| crystal | space group | case | functional | calculated minimum direct band gap [eV] |
|---|---|---|---|---|
| In2GaAs2Sb | P3m1 | (11-20) surface, 6.5 Å film | GGA-PBEsol | 0.474 |